At the PET-OMat-S (machine-learned potential) level, beta-silicon nitride in P6₃/m, no. 176 (ε_[0001] = +2%, uniaxial) shows an energy difference ΔE with respect to the unstrained lattice of 5.992 meV/atom and a σ (uniaxial, tension positive) of 8.905 GPa. At the EAM (force field) level, Fe₈PtNi₃ in P-3m1, no. 164 ([0001] axis strained by +1.5%, remaining dimensions unchanged) shows an energy difference ΔE with respect to the unstrained lattice of 2.097 meV/atom and a σ (uniaxial, tension positive) of 3.735 GPa. At the rigid-ion Morse (force field) level, ScZnAlO₄ in R3m, no. 160 (+2% (0001) biaxial strain) shows an energy difference ΔE with respect to the unstrained lattice of 7.511 meV/atom and a direction-averaged in-plane stress σip (positive for tension) of 5.455 GPa. According to PET-OMAD-S (machine-learned potential), Cd2SeTe in R-3m (+1.2% uniaxial strain along [0001]) has an energy difference ΔE with respect to the unstrained lattice of 0.602 meV/atom and a σ (uniaxial, tension positive) of 0.665 GPa.